Computed values

| formula | case | method | remark | out-of-plane IR intensity per cell [km/mol] |
|---|---|---|---|---|
| α-cristobalite SiO2(101) with 4.9 single silanols per nm² | band of the Si-O stretch of OH bonded to Si (mixed with the motion of the slab's own bonds; one mode per cell) at the reacting site after the step O-HfCl3* + NH3 → O-HfCl2(NH2)* + HCl (earlier: HfCl4 binds at O-H and loses Cl as HCl), 1.6 nm² cell | PBEsol | not checked against measurements; the product may have lower forms | 33 |
| clean Si(001)-(2×1) surface | band of the antisymmetric Si-H stretch of SiH2 bonded to C and Si (one mode per cell) at the reacting site after the step Si2H6(g) → Si2H5* + H* (at the two atoms of one dimer (bare Si and bare C)), 2.4 nm² cell | PBEsol | not checked against measurements; the product may have lower forms | 0.4 |
| (0001)-oriented β-Si3N4 with 6.0 NH2 and 6.0 NH surface species per nm² | band of the symmetric N-H stretch of hydrogen-bonded NH2 bonded to Si (the higher in wavenumber of 2 such; 2 modes per cell) at the reacting site after the step N-MoF5* + NH3 → N-MoF4(NH2)* + HF (earlier: MoF6 binds at N-H and loses F as HF; one surface proton had also moved), 1.5 nm² cell | rev-vdW-DF2 | not checked against measurements; the product may have lower forms | 13 |